Crystal, Symmetry, Case, Theory, Remark, Result
CH3N(CH2)CH3* on Cu(111), -, -, RPBE//rev-vdW-DF2, the same calculation in rev-vdW-DF2 missed its lab check, "formation energy referenced to gas-phase CH4, NH3 and H2 4.13 eV"
gas-phase reaction AlCl2(dmp) → AlCl2 + dmp, -, dmp: 3-dimethylaminopropyl, a collision-limit estimate on ωB97M-V//PBE0-D3(BJ), not checked against measurements, upper bound on log10(k∞/s⁻¹) at 200 °C -31.2; upper bound on log10(k∞/s⁻¹) at 300 °C -22.1; upper bound on log10(k∞/s⁻¹) at 400 °C -15.7
AlH3(N(CH3)3) adsorbed on Al-terminated γ-TiAl(110), -, -, r²SCAN+rVV10//rev-vdW-DF2, the same calculation in rev-vdW-DF2 missed its lab check on binding energies; the slab's lower magnetic state isn't used, "harmonic ΔG_ads at 200 °C, 10 Pa -0.81 eV; harmonic ΔG_ads at 300 °C, 10 Pa -0.53 eV; harmonic ΔG_ads at 400 °C, 10 Pa -0.26 eV"
"Si(OH)F2-OSiH3 + NH4⁺/F⁻ (aqueous Si–O cleavage, SiO2 cluster model)", -, "microsolvated by 3 additional H2O, c(preassociated etchant) = 1 mol/L, associative path", ωB97M-V/C-PCM//B3LYP-D4, this method missed its lab check, largest free energy barrier at 25 °C measured from the reactants or any preceding minimum 68.2 kJ mol⁻¹; log10 of the pseudo-first-order Eyring rate constant per bond in s⁻¹ at 25 °C and 1 mol/L preassociated etchant 0.8
Co1 Si1, P213, Al substituting for Si (Al_Si), LAK + defect scattering theory, "not checked against measurements; only the initial slope, as a whole at.% may add far less; may not be converged with the cell's size", specific residual resistivity (dilute limit) 83.5 μΩ cm per at.%
amorphous Al2O3 with 7.2 OH per nm², -, "tetrakis(dimethylamido)molybdenum adsorbed, 1.11 nm² cell", transition-state theory on HSE06-D3(BJ)//r²SCAN+rVV10, "not checked against measurements; a lower, reacted state exists; a structure isn't fully relaxed; one patch of a glass that a learned potential made; the slab has a lower form", "Arrhenius activation energy E_a,des for desorption of the intact molecule, T = 250 °C 1.24 eV; log10 of the rate coefficient for molecular desorption in s⁻¹ at 150 °C 7.1; log10 of the rate coefficient for molecular desorption in s⁻¹ at 250 °C 9.9; log10 of the rate coefficient for molecular desorption in s⁻¹ at 350 °C 11.8"
diamond-cubic Ge, Fd-3m, Ag on Ge's site, r²SCAN with HSE06 band edges, "an unsure finite-size correction; unreliable, as a larger cell changes the relaxation energy greatly; this method missed its lab check on levels", mean phonon energy of the q → q − 1 electron-capture transition with q = 0 24 meV
adsorbate-free Mo(110) surface, -, "ordered monolayer of the phosphonic acid C12H27O3P (R-PO(OH)2 → RPO3* + H2, R = dodecyl)", r²SCAN+rVV10 on rev-vdW-DF2 geometries, "not checked against measurements; a small difference, which magnifies errors", "incremental reaction energy per added molecule (3.58 → 4.09 nm⁻², negative if exothermic) -3.4 eV; incremental reaction energy per added molecule (4.09 → 4.77 nm⁻², negative if exothermic) -4.2 eV"
C1 N4 Si2, Aea2, Ge substituting for C (Ge_C), HSE06, -, ZPL energy for electron capture by the 0 charge state 2.92 eV; reorganisation energy λ for electron capture by a centre of charge 0 1.81 eV; mean phonon energy of the q → q − 1 electron-capture transition with q = 0 62 meV; Huang–Rhys factor (lower bound) for electron capture in the 0 charge state 29.0; classical barrier height E_b for radiationless electron capture at defect charge 0 0.17 eV; photoluminescence peak energy for radiative recombination of a conduction-band electron with the defect in charge state 0 1.11 eV
4H-SiC, -, "manganese replacing carbon, on the 2a site with 4 Si neighbours at a mean 1.89 Å", HSE06, less sure for a partly filled d or f shell; the host's gap may be too narrow; this method missed its lab check, (2+/+) CTL above the VBM 1.48 eV; (2+/+) CTL below the CBM 1.65 eV; (+/0) CTL above the VBM 2.07 eV; (+/0) CTL below the CBM 1.07 eV; (0/-) CTL above the VBM 2.73 eV; (0/-) CTL below the CBM 0.41 eV
Al substituting for Co at the coincidence interface of Si-terminated CoSi2(111) with Ta-terminated WC-type TaN(0001), -, "1 solute per 0.86 nm², 7:12 surface unit cell match, twist angle 10.9°, TaN strain -2.2% and -2.2%", RPBE, "the same calculation in r2SCAN missed its lab check; an idealized interface, with no sites tried inside the TaN; the conductor would break within itself first", "solute-induced change in the work of separation per solute atom in the Rice-Wang model, solute on the CoSi2 side after fracture (negative = embrittling) -0.46 eV"
a-InGaZnO4 (cooling rate 3 K/ps), -, "O atom (bonded to 2 Ga and 1 Zn; 3.17 Å from the defect) at interstitial H (charge -1; as H on metal; nearest metals Zn at 1.6 Å, Zn at 1.8 Å, Ga at 2.8 Å, Ga at 3.0 Å and In at 3.1 Å)", LAK on r²SCAN geometries, such values missed their lab check; a learned potential made the glass; usually not the lowest form at this charge, ¹⁷O C_Q -4.77 MHz